We ran r²SCAN+rVV10 on HfCl₄ on fluorinated monoclinic HfO₂(1̄11) with 18.3 F/nm² (molecular adsorption, coverage 0.76 nm⁻²) (remark: partly dissociated, with a bond stretched by over 18%; the surface is metastable, as it has a lower form; a bond of the surface opens) and found that its shortest Cl_ads–Hf_surf bond distance is 2.50 Å, its shortest Hf_ads–F_surf bond distance is 2.10 Å and its largest Hf-Cl bond length change upon adsorption is 0.423 Å.